GaBP2 (No. 156); DFT-PBEsol (remark: doubtful: the gap is so narrow that the bands may be inverted); hole effective mass (harmonic mean over directions): 0.320 mₑ
cadmium manganese selenide CdMnSe2 (No. 25); DFT-r2SCAN (remark: not the ground state); hole effective mass (harmonic mean over directions): 0.252 mₑ; maximum local spin moment: 4.525 Bohr magnetons
ordered MgTe0.25S0.75 (No. 8); DFT-PBEsol (remark: doubtful); hole effective mass (harmonic mean over directions): 0.611 mₑ
titanium iridium phosphide TiIrP (No. 216); DFT (LDA); hole effective mass (harmonic mean over directions): 0.500 mₑ
HfSnSi2O8 (No. 10); N12; hole effective mass (harmonic mean over directions): 1.606 mₑ
Te4Sb3AsCl4 (No. 8); SCAN+rVV10; hole effective mass (harmonic mean over directions): 0.646 mₑ
InGa3Al2P4As2 (Cm); vdW-DF3-opt1; hole effective mass (harmonic mean over directions): 0.180 mₑ
Al2AsBi (No. 21); DFT-r2SCAN; hole effective mass (harmonic mean over directions): 0.167 mₑ
Ga2AlSbTe3 (Cm); DFT-r2SCAN; hole effective mass (harmonic mean over directions): 0.593 mₑ
sodium gallium tin sulfide NaGaSnS4 (No. 82); DFT-r2SCAN; hole effective mass (harmonic mean over directions): 0.950 mₑ
SrMg2SbBi (No. 156); GLLB-SC; hole effective mass (harmonic mean over directions): 0.221 mₑ
HfSiGe2O8 (No. 47); AM05; hole effective mass (harmonic mean over directions): 1.771 mₑ
ordered In0.75Al0.25Sb0.25As0.75 (No. 25); TASK; hole effective mass (harmonic mean over directions): 0.143 mₑ
scandium manganese niobium oxide Sc2MnNbO7 (No. 8); DFT-PBEsol (remark: doubtful); hole effective mass (harmonic mean over directions): 4.166 mₑ
AuCs5O2Se (No. 123); optB88-vdW (remark: doubtful); hole effective mass (harmonic mean over directions): 1.790 mₑ
PbCdTe2 (Pmc21); DFT-r2SCAN; hole effective mass (harmonic mean over directions): 0.466 mₑ
barium gold phosphide Ba2AuP (No. 160); TASK (remark: doubtful); hole effective mass (harmonic mean over directions): 4.573 mₑ
thallium lead iodide (No. 148); DFT-r2SCAN; hole effective mass (harmonic mean over directions): 0.543 mₑ; Hill shear modulus: 2.90 GPa; aggregate Young's modulus Y (VRH): 8.18 GPa; elastic stiffness constant C11: 18.40 GPa; elastic stiffness constant C12: 14.43 GPa
Cs2K2ZnBi2 intermetallic (No. 166); DFT-PBEsol; hole effective mass (harmonic mean over directions): 1.204 mₑ; Hill shear modulus: 5.53 GPa; aggregate Young's modulus Y (VRH): 14.13 GPa; elastic stiffness constant C11: 19.32 GPa; elastic stiffness constant C12: 7.09 GPa
lithium zinc bismuth fluoride LiZnBiF6 (No. 143); DFT-r2SCAN; hole effective mass (harmonic mean over directions): 2.511 mₑ
AlGa3P3N (No. 160); DFT-r2SCAN; hole effective mass (harmonic mean over directions): 0.269 mₑ
BeCdSn2P4 (I-4); DFT (LDA); hole effective mass (harmonic mean over directions): 0.175 mₑ
SiGe3N4O2 (P1); DFT (LDA); hole effective mass (harmonic mean over directions): 1.636 mₑ
potassium iridium selenide KIrSe2 (No. 164); TM; hole effective mass (harmonic mean over directions): 0.971 mₑ